Computed values

[DFT-r2SCAN] Ni2Sn5 intermetallic in C2/c: N(EF) with SOC = 0.39 per eV per atom
[DFT-r2SCAN] ordered Y3PTe0.5S1.5 in C2/m: N(EF) with SOC = 0.31 per eV per atom